Computed values

| formula | method | remark | result |
|---|---|---|---|
| La5Si3/In2AsP(110) metal-semiconductor junction | r2SCAN with HSE06 band edges | this method failed its lab check | electron barrier 0.04 eV; hole barrier 0.71 eV |
| Si2N2O(110) (Cmc2_1) grown on MgTa2O6(101) (P4_2/mnm) | r2SCAN+rVV10 | - | work of separation 2.33 J/m²; shortest distance across 1.62 Å; interface dipole 0.60 eV |
| film of Al3Sc(111) on fluorite-type CaF2(111) | r2SCAN+rVV10 with HSE06 band edges | - | electron barrier 2.82 eV |
| Zr0.9Ba0.1O1.38N0.35/GaN insulator-semiconductor interface | dielectric-dependent PBE0 | a learned potential made the glass | calculated insulator gap 4.527 eV |
| PdSb2/3C-SiC(110) metal-semiconductor junction | r2SCAN with HSE06 band edges | this method failed its lab check | electron barrier 0.58 eV; hole barrier 1.64 eV |
| WSSe on HfS2 | r2SCAN+rVV10 with HSE06 band edges | - | electron barrier from the lower sheet into the upper 1.521 eV |
| Ga0.9Hf0.1O1.55/Ge7Sn insulator-semiconductor interface | r2SCAN with hybrid band edges | a learned potential made the glass; this method failed its lab check | electron barrier 0.697 eV; hole barrier 4.155 eV |
| MoNi3/ZnO(000-1) metal-semiconductor junction | r2SCAN with HSE06 band edges | this method failed its lab check | electron barrier 0.19 eV; hole barrier 2.31 eV |
| I-4 Cu2ZnGeTe4(001) on P4/nmm LaCuOSe(100) | r2SCAN+rVV10 with HSE06 band edges | - | valence offset (film less substrate) 0.45 eV; conduction offset (film less substrate) -1.78 eV |
| Ag(110) (Fm-3m) grown on ZnV2O6(001) (C2/m) | r2SCAN+rVV10 | - | shortest distance across 2.34 Å; interface dipole -0.47 eV |
| BaZrN2(001) (P4/nmm) grown on Ba2In2O5(100) (Ima2) | r2SCAN+rVV10 | - | shortest distance across 2.08 Å; interface dipole -1.29 eV |
| Ge–ZnxMg1−xS (x = 0.125) heterointerface (substrate: Ge(110)) | HSE06 with spin–orbit coupling | this method failed a lab check: barrier for electrons | electron barrier from the first layer into the second 0.434 eV |
| amorphous Ti0.8Nd0.2O1.9 on GaN | r2SCAN with hybrid band edges | a learned potential made the glass; 4f levels left out | hole barrier 0.894 eV |
| Fm-3m CsF(100) on Fm-3m CaF2(110) | r2SCAN+rVV10 | - | work of separation 0.50 J/m²; shortest distance across 2.27 Å; interface dipole -1.24 eV |
| amorphous SiO2/predominantly crystalline HfO2 with an oxide layer of 50% silver and 50% magnesium | r2SCAN | a learned potential made the glass | threshold shift -0.776 V; added thickness 1.689 Å; energy per cation from its crystalline oxide 0.084 eV |
| Pmc21 ScAlN2(110) [wurtzite (10-10)] on Ia-3 Sc2O3(110) | r2SCAN+rVV10 | - | work of separation 2.26 J/m²; shortest distance across 1.86 Å; interface dipole 0.36 eV |
| Co2MnSi(110) (Fm-3m) grown on GaN(110) (F-43m) | r2SCAN+rVV10 | - | shortest distance across 1.99 Å; interface dipole 0.05 eV |
| NbRuSb(110) (F-43m) grown on KSmS2(10-14) (R-3m) | r2SCAN+rVV10 | - | work of separation 0.96 J/m²; shortest distance across 2.51 Å; interface dipole 0.96 eV |
| film of Y(0001) on FeB-type TiB(210) | r2SCAN+rVV10 | - | work of separation 3.04 J/m²; work of adhesion (at most twice the metal's surface energy) 2.42 J/m²; contact angle 0 degrees; spacing 2.13 Å |
| LaYO3(100) (Pnma) grown on VN(100) (Fm-3m) | r2SCAN+rVV10 | this method missed its lab check | electronic permittivity of the film along the normal 4.32 |
| interface between Cr3Zr and ZrO2 | r2SCAN | a learned potential made the glass; this method failed a lab check: effective work function on HfO₂ | effective work function 3.748 eV |
| Ta0.9Ga0.1O2.4/1L WSe2 insulator-semiconductor interface | r2SCAN | a learned potential made the glass; this method failed its lab check | insulator density 6.617 g/cm³; insulator's optical permittivity 3.832 |
| TiSi2/Si(001) metal-semiconductor junction, with segregated Li | r2SCAN with HSE06 band edges | this method failed its lab check | electron barrier 0.41 eV; hole barrier 0.71 eV |
| TaSe2/1L HfS2 junction | r2SCAN+rVV10 | - | unrelaxed work of separation 0.253 J/m²; spacing 3.359 Å; work function of the contact 5.617 eV; change of vacuum level on adding the sheet -0.002 eV |
| In0.125Al0.8125Ga0.0625N–InxAl1−xN (x = 0.3125) heterointerface (substrate: GaN(0001)) | HSE06 with spin–orbit coupling | - | electron barrier from the first layer into the second -0.795 eV; calculated first layer's gap 4.217 eV; calculated second layer's gap 2.908 eV |
| ScCu on InGaP2(001) | r2SCAN | - | interface energy -1.09 J/m² |
| CuBr(110) (F-43m)/AlInP2(100) (P-4m2) [zincblende (110)] interface, lattice match 3 | r2SCAN+rVV10 | this method missed its lab check | valence offset (film less substrate) 0.19 eV; conduction offset (film less substrate) -0.74 eV |
| amorphous Al0.6Si0.4O0.38N0.88 on GaSb | r2SCAN | a learned potential made the glass; this method failed its lab check | insulator density 2.814 g/cm³; insulator's optical permittivity 3.529 |
| Pm-3m SrTiO3(100) on R-3m Al4C3(0001) | r2SCAN+rVV10 with HSE06 band edges | - | valence offset (film less substrate) -2.39 eV; conduction offset (film less substrate) -1.20 eV |
| Pd3B/AlGaN2(0001) metal-semiconductor junction | r2SCAN | - | interface energy 1.48 J/m² |
| Si0.8Nb0.2O1.8N0.2/GaN insulator-semiconductor interface | r2SCAN with hybrid band edges | a learned potential made the glass | hole barrier 1.197 eV |
| ZnSnP2(110) (I-42d)/Si3Ge(112) (P-4m2) [diamond structure (110)] interface, lattice match 3 | r2SCAN+rVV10 with HSE06 band edges | not checked against measurements | valence offset (film less substrate) -0.44 eV; conduction offset (film less substrate) 0.45 eV |